First-principles data

tetragonal AgAu intermetallic (space group #129) was studied in r2SCAN-L (remark: doubtful), where its average Fermi velocity equals 11.74 10⁵ m/s.
beta-ZrSi (space group Cmcm) was studied in HSE12s (remark: doubtful), where its average Fermi velocity equals 5.552 10⁵ m/s.
hexagonal Ba₃La intermetallic (space group #187) (on the lattice of Ba3Sr) was studied in DFT (LDA) (remark: doubtful), where its average Fermi velocity equals 2.041 10⁵ m/s.
Within DFT (r2SCAN), tetragonal Ni₂CuGa intermetallic (space group #123) (+4.5% shear strain between [110] and [001]) (remark: doubtful) is found to have an average Fermi velocity of 3.957 10⁵ m/s.
Within DFT (r2SCAN), Ca2AgGa (space group P4/mmm) (remark: doubtful) is found to have an average Fermi velocity of 5.911 10⁵ m/s.
Within rVV10, Eu2CuZn (space group R3m) is found to have an average Fermi velocity of 2.048 10⁵ m/s, an electron spin polarization in an energy window around E_F of 48.82 %, a Voigt–Reuss–Hill shear modulus of 9.60 GPa, a Young's modulus (Voigt–Reuss–Hill average) of 25.55 GPa, a C11 of 51.08 GPa and a C12 of 28.97 GPa.
Within hybrid DFT (HSE06), tetragonal SrCa₂Ga intermetallic (space group #123) (remark: doubtful) is found to have an average Fermi velocity of 4.783 10⁵ m/s.
Within N12, L10 AuCu (remark: doubtful) is found to have an average Fermi velocity of 9.830 10⁵ m/s.
Within LAK, tetragonal TiPtNiZn intermetallic (space group #119) is found to have an average Fermi velocity of 2.131 10⁵ m/s.
tetragonal platinum telluride PtTe₃ (space group #123) was studied in hybrid DFT (HSE06) (remark: doubtful), where its average Fermi velocity equals 12.69 10⁵ m/s.
Within DFT-PBEsol, ZrPd2 (space group I4/mmm) (on the lattice of TiPd2) (remark: doubtful) is found to have an average Fermi velocity of 4.125 10⁵ m/s.
Within DFT (r2SCAN), TiZnIn2 (space group P4/mmm) (on the lattice of ScZnIn2) (remark: doubtful) is found to have an average Fermi velocity of 5.771 10⁵ m/s.
WMoAl2 (space group Pm) was studied in hybrid DFT (HSE06) (remark: doubtful), where its average Fermi velocity equals 5.701 10⁵ m/s.
Within hybrid DFT (HSE06), Cu2NiPt (space group P4/mmm) is found to have an average Fermi velocity of 5.640 10⁵ m/s, a Voigt–Reuss–Hill shear modulus of 52.83 GPa, a Young's modulus (Voigt–Reuss–Hill average) of 144.4 GPa, a C11 of 221.7 GPa, a C12 of 175.2 GPa and a C13 of 153.7 GPa.
HfZr3 (space group Pmm2) was studied in DFT (r2SCAN) (remark: doubtful), where its average Fermi velocity equals 3.462 10⁵ m/s.
tetragonal AuSn₂In intermetallic (space group #139) (on the lattice of AuAg2In) was studied in DFT (r2SCAN) (remark: doubtful), where its average Fermi velocity equals 14.87 10⁵ m/s.
orthorhombic ScInCdAl intermetallic (space group #47) was studied in hybrid DFT (HSE06) (remark: doubtful), where its average Fermi velocity equals 9.167 10⁵ m/s.
Within hybrid DFT (HSE06), tetragonal ZrGa₂Al intermetallic (space group #123) (remark: doubtful) is found to have an average Fermi velocity of 7.634 10⁵ m/s.
Within LAK, tetragonal SrAgLaIn intermetallic (space group #99) (remark: doubtful) is found to have an average Fermi velocity of 3.060 10⁵ m/s.
orthorhombic Pt₃Cu intermetallic (space group #65) was studied in hybrid DFT (HSE06) (remark: doubtful), where its average Fermi velocity equals 6.438 10⁵ m/s.
ScNb2Al (space group P4/mmm) was studied in BEEF-vdW (remark: doubtful), where its average Fermi velocity equals 2.543 10⁵ m/s.
Within TASK, bcc vanadium metal (-0.75% uniaxial strain along [111]) is found to have an average Fermi velocity of 4.343 10⁵ m/s, a direction-averaged Drude plasma frequency of 8.381 eV, a ħω_p,ab of 8.384 eV, an intraband plasma energy for polarisation parallel to the c axis of 8.377 eV, a direction-averaged resistivity scaling figure of merit (ρ_0λ) of 3.545 10⁻¹⁶ Ω m² and a resistivity–mean free path product in the basal plane of 3.537 10⁻¹⁶ Ω m². Experimentally, unstrained V (Im-3m) has a plasma energy of 5.29 eV (from infrared Drude fit, optical) and a plasma energy of 4.92 eV (from infrared Drude fit, optical).
orthorhombic W₂RuNi intermetallic (space group #25) (+2% uniaxial strain along [001], other dimensions held) was studied in revTPSS, where its average Fermi velocity equals 3.377 10⁵ m/s.
Within DFT (r2SCAN), 4H-copper (space group #194) (remark: doubtful) is found to have an average Fermi velocity of 10.18 10⁵ m/s.
Within SOGGA, tetragonal Sc₂RuPt intermetallic (space group #123) (remark: doubtful) is found to have an average Fermi velocity of 5.059 10⁵ m/s.
trigonal SrLaIr intermetallic (space group #156) was studied in DFT (r2SCAN) (remark: doubtful), where its average Fermi velocity equals 3.540 10⁵ m/s and its intraband plasma energy for polarisation parallel to the c axis equals 2.580 eV.
Within DFT (r2SCAN), tetragonal AgCu₂ intermetallic (space group #139) (remark: doubtful) is found to have an average Fermi velocity of 10.02 10⁵ m/s.
rhombohedral AgSn₂ intermetallic (space group #166) was studied in r2SCAN+rVV10 (remark: doubtful), where its average Fermi velocity equals 10.31 10⁵ m/s.
Within LAK, tetragonal BeCu₂ intermetallic (space group #139) (remark: doubtful) is found to have an average Fermi velocity of 9.996 10⁵ m/s.
tetragonal Zr₂NbAu intermetallic (space group #123) was studied in TM (remark: doubtful), where its average Fermi velocity equals 3.716 10⁵ m/s.
rhombohedral Sn₂AsS (space group #166) was studied in SCAN+rVV10 (remark: doubtful), where its average Fermi velocity equals 6.979 10⁵ m/s.
tetragonal TaHfMoRh intermetallic (space group #99) (on the lattice of TaNbMoRh) was studied in optB88-vdW (remark: doubtful), where its average Fermi velocity equals 3.200 10⁵ m/s.